Calculated properties

pair of neutral Zr and Lu atoms in vacuum, lowest electronic state found, head-on collision, by centre-of-mass energy
functional: scalar-relativistic Hartree-Fock
remark: not checked against measurements
distance of closest approach at 1000 eV: 0.693 angstrom
distance of closest approach at 3000 eV: 0.513 angstrom

an isolated pair of neutral S and Co atoms, lowest electronic state found, head-on collision, by centre-of-mass energy
functional: scalar-relativistic LDA
remark: not checked against measurements
distance of closest approach at 1000 eV: 0.469 angstrom
distance of closest approach at 3000 eV: 0.3147 angstrom